DFT results

diamond cubic Si, interstitial Nb, charge 0, spin 1/2, about C3v symmetry, nucleus: Si with 4 Si at 2.33 to 2.35 Å, 4.53 Å from the atom with the most spin, mean of 3 alike by PBEsol on HSE06 geometries (remark: sensitive to the k-mesh) → local spin population from Voronoi analysis 0.005 electrons